When ordered CdTe0.5Se0.5 [P-4m2] is calculated with r2SCAN+rVV10, the directionally averaged linear thermal expansion coefficient αL at 100 K is 1.3 ppm/K, the directionally averaged linear thermal expansion coefficient αL at 200 K is 3.4 ppm/K, the directionally averaged linear thermal expansion coefficient αL at 300 K is 3.9 ppm/K, the directionally averaged linear thermal expansion coefficient αL at 400 K is 4.1 ppm/K, the directionally averaged linear thermal expansion coefficient αL at 500 K is 4.2 ppm/K and the directionally averaged linear thermal expansion coefficient αL at 700 K is 4.3 ppm/K.
When ordered W0.25Mo0.75Se2 [P-6m2] is calculated with r2SCAN+rVV10, the directionally averaged linear thermal expansion coefficient αL at 100 K is 5.5 ppm/K, the directionally averaged linear thermal expansion coefficient αL at 200 K is 7.4 ppm/K, the directionally averaged linear thermal expansion coefficient αL at 300 K is 7.9 ppm/K, the directionally averaged linear thermal expansion coefficient αL at 400 K is 8.1 ppm/K, the directionally averaged linear thermal expansion coefficient αL at 500 K is 8.2 ppm/K and the directionally averaged linear thermal expansion coefficient αL at 700 K is 8.3 ppm/K.
We ran r2SCAN on BaAlGe [P-6m2] and found that its directionally averaged linear thermal expansion coefficient αL at 100 K is 15.8 ppm/K, its directionally averaged linear thermal expansion coefficient αL at 200 K is 18.5 ppm/K, its directionally averaged linear thermal expansion coefficient αL at 300 K is 19.3 ppm/K and its directionally averaged linear thermal expansion coefficient αL at 400 K is 19.6 ppm/K.
We ran r2SCAN on Sc3SnB [Pm-3m] and found that its directionally averaged linear thermal expansion coefficient αL at 100 K is 5.4 ppm/K, its directionally averaged linear thermal expansion coefficient αL at 200 K is 8.0 ppm/K, its directionally averaged linear thermal expansion coefficient αL at 300 K is 9.0 ppm/K, its directionally averaged linear thermal expansion coefficient αL at 400 K is 9.5 ppm/K, its directionally averaged linear thermal expansion coefficient αL at 500 K is 9.8 ppm/K and its directionally averaged linear thermal expansion coefficient αL at 700 K is 10.0 ppm/K.
When Hf5Te4 [I4/m] is calculated with r2SCAN, the directionally averaged linear thermal expansion coefficient αL at 100 K is 9.0 ppm/K, the directionally averaged linear thermal expansion coefficient αL at 200 K is 10.6 ppm/K, the directionally averaged linear thermal expansion coefficient αL at 300 K is 11.0 ppm/K, the directionally averaged linear thermal expansion coefficient αL at 400 K is 11.1 ppm/K, the directionally averaged linear thermal expansion coefficient αL at 500 K is 11.2 ppm/K and the directionally averaged linear thermal expansion coefficient αL at 700 K is 11.4 ppm/K.
We ran r2SCAN on NiCu3 [Cmmm] and found that its directionally averaged linear thermal expansion coefficient αL at 100 K is 8.1 ppm/K, its directionally averaged linear thermal expansion coefficient αL at 200 K is 12.2 ppm/K, its directionally averaged linear thermal expansion coefficient αL at 300 K is 13.4 ppm/K, its directionally averaged linear thermal expansion coefficient αL at 400 K is 13.8 ppm/K, its directionally averaged linear thermal expansion coefficient αL at 500 K is 14.1 ppm/K and its directionally averaged linear thermal expansion coefficient αL at 700 K is 14.3 ppm/K.
When Ta3SiC [Cmcm] is calculated with r2SCAN, the directionally averaged linear thermal expansion coefficient αL at 100 K is 3.2 ppm/K, the directionally averaged linear thermal expansion coefficient αL at 200 K is 4.9 ppm/K, the directionally averaged linear thermal expansion coefficient αL at 300 K is 5.6 ppm/K, the directionally averaged linear thermal expansion coefficient αL at 400 K is 6.0 ppm/K, the directionally averaged linear thermal expansion coefficient αL at 500 K is 6.3 ppm/K and the directionally averaged linear thermal expansion coefficient αL at 700 K is 6.5 ppm/K.
When hafnium disulfide [R-3m] is calculated with r2SCAN+rVV10, the directionally averaged linear thermal expansion coefficient αL at 100 K is 6.3 ppm/K, the directionally averaged linear thermal expansion coefficient αL at 200 K is 8.8 ppm/K, the directionally averaged linear thermal expansion coefficient αL at 300 K is 9.6 ppm/K, the directionally averaged linear thermal expansion coefficient αL at 400 K is 10.0 ppm/K, the directionally averaged linear thermal expansion coefficient αL at 500 K is 10.1 ppm/K and the directionally averaged linear thermal expansion coefficient αL at 700 K is 10.3 ppm/K.